Simulation summary

## COF2 (P-42_1m)
r2SCAN+rVV10 results
atomic volume: 14 Å3/atom

## CuCd2InS4 (I-4)
r2SCAN results
shear modulus: 21 GPa
Young modulus: 58 GPa

## CaBi2Se4 (R-3m)
HSE06 results
calculated min. direct gap: 1.81 eV
calculated band gap including spin-orbit coupling: 1.06 eV
ρ: 6.04 g/cc
energy relative to competing phases: 16 meV per atom

## Mg2AuAl (Cmcm)
r2SCAN results
ΔHf: -0.4 eV/atom